Computed values

[r2SCAN-L] Cr2Ta2C3 (space group P-1), neutral He interstitial, 35-atom cell: average DOS within approximately ±0.4 eV of the Fermi level = 0.515 states/eV per atom
[HSE06] W3MoC2 (space group P2/m), neutral H interstitial, 36-atom cell: average DOS within approximately ±0.4 eV of the Fermi level = 0.408 states/eV per atom
[rVV10] TiMo3Se5Te3 (space group P1): average DOS within approximately ±0.4 eV of the Fermi level = 0.409 states/eV per atom
[SOGGA] Ti13Si3 (space group Pmm2), neutral Si-site vacancy (site 1 of 3), 32-atom cell: average DOS within approximately ±0.4 eV of the Fermi level = 1.106 states/eV per atom
[LDA] Ti2MoNi9 (space group P4/mmm), neutral Ni vacancy (site 1 of 4), 48-atom cell: average DOS within approximately ±0.4 eV of the Fermi level = 1.020 states/eV per atom
[r2SCAN+rVV10] Co4GaSe8 (space group I-4m2): average DOS within approximately ±0.4 eV of the Fermi level = 0.512 states/eV per atom
[HSE06] In2CuAu3Sn3 (space group P3m1), neutral In-site vacancy (4-fold site), 36-atom cell: average DOS within approximately ±0.4 eV of the Fermi level = 0.325 states/eV per atom
[PBEsol] Cr3GaTiSe8 (space group R3m) (remark: doubtful: the moment doesn't fit the electron count, so bands are partly filled on this k-mesh): average DOS within approximately ±0.4 eV of the Fermi level = 0.268 states/eV per atom, spin polarization around the Fermi energy = 75.00 %, highest spin moment of any atom = 2.753 Bohr magnetons